When the initial uptake of TiI4 with no inhibitor on hydrogen-terminated silicon (100) (2×1, one hydrogen per dimer atom) compared to amorphous SiO$_2$ with 4.1 OH groups per square nanometer (precursor supplied at 10 Pa) is calculated with transition-state theory on r²SCAN+rVV10 (no better than guessing on published processes) (remark: this method missed its lab check on sticking probabilities; first steps on ideal surfaces, not a film's selectivity; one patch of a glass that a learned potential made; the limits are for a further step that takes 1 s or no time; the slab has a lower form; this approach missed its lab check on selectivity; uptake on SiO2 may be too low), the lower limit of log10 of the uptake rate on H-terminated Si over that on SiO2 (250 °C) is -15.3, the lower limit of log10 of the uptake rate on H-terminated Si over that on SiO2 (400 °C) is -11.7, the lower limit of log10 of the uptake rate on H-terminated Si over that on SiO2 (550 °C) is -9.4, the upper limit of log10 of the uptake rate on H-terminated Si over that on SiO2 (250 °C) is -9.1, the upper limit of log10 of the uptake rate on H-terminated Si over that on SiO2 (400 °C) is -6.9 and the upper limit of log10 of the uptake rate on H-terminated Si over that on SiO2 (550 °C) is -5.4.